At the r2SCAN+rVV10 level, the band of the Si-H stretch of SiH bonded to three Si (one mode per cell) at the reacting site after the step NH3(g) → NH2* + H* (at two bonded surface atoms (bare Si and bare Si)) on H/Si(110) (H-capped everywhere but the reacting site) (1.3 nm² surface cell) (remark: the product may have lower forms) shows a wave number (harmonic) of 2145 cm^-1, a Morse-estimated fundamental ν01 of 2065 cm^-1 and a harmonic band position after H → D exchange of 1542 cm^-1.

According to r2SCAN+rVV10, the band of the O-H stretch of weakly hydrogen-bonded OH bonded to two Al (2 modes per cell) at the reacting site after the step O-H* + O-MoF5* → (O)2MoF4* + HF (earlier: MoF6 binds at O-H and loses F as HF) on α-Al2O3(0001) (hydroxylated, bridging OH: 15.3 nm⁻²) (1.4 nm² surface cell) (remark: such values missed their lab check in r2SCAN+rVV10; the product may have lower forms) has an intensity-weighted mean harmonic frequency of 3795 cm^-1 and a harmonic band position after H → D exchange of 2762 cm^-1.

According to RPBE at r2SCAN's lattice, a P–N defect pair (P_Si–N_O) in quartz (O2Si) [P3221] (charge 0, C1 symmetry, local vibrational mode: the 2nd highest of 3, mostly of atoms other than the defect's N and P, in a phonon gap) (remark: its lab check passed, but had no case like this) has a wave number within the harmonic approximation of 970 cm^-1.

According to DFT-PBEsol, the band of the torsion of OH bonded to Hf (mixed with the Hf-O stretch of OH bonded to Hf; 4 modes per cell) at the reacting site before the step O-H* + HfI4 → O-HfI3* + HI on hydroxylated m-HfO2(-111) with 2.3 terminal and 2.3 bridging OH groups per nm² (1.3 nm² surface cell) (remark: such values missed their lab check in r2SCAN+rVV10; less sure, as it couples to atoms that were held) has an intensity-weighted mean harmonic frequency of 525 cm^-1.

According to DFT-r2SCAN, interstitial H next to interstitial O in β-Si3N4 [P63/m] (charge +1, C1 symmetry, local vibrational mode: the 2nd highest of 2, a bend or wag of H across its bond to O) has a wave number within the harmonic approximation of 1361 cm^-1, a harmonic LVM frequency with the defect's ¹⁶O replaced by ¹⁸O of 1356 cm^-1 and a mode wavenumber in the harmonic approximation (one N 1.49 Å from the defect's O labelled as ¹⁵N rather than ¹⁴N) of 1359 cm^-1.

According to DFT-PBEsol, the band of the scissor of CH2 bonded to C and S (one mode per cell) at the reacting site after the step EtSH → SEt* + H* (EtSH dissociates at a bond to H) on bare Cu(111) surface (0.9 nm² surface cell) (remark: such values missed their lab check in r2SCAN+rVV10; the product may have lower forms) has a wave number (harmonic) of 1370 cm^-1.

According to DFT-r2SCAN, an O–As defect pair (O_As–As_Ga) in zinc-blende AsGa [F-43m] (charge -1, Cs symmetry, local vibrational mode: the highest of 2, an asymmetric Ga-O-Ga stretch) (remark: may depend on the cell's size and k-points) has a wave number within the harmonic approximation of 623 cm^-1 and a harmonic LVM frequency with the defect's ¹⁶O replaced by ¹⁸O of 591 cm^-1.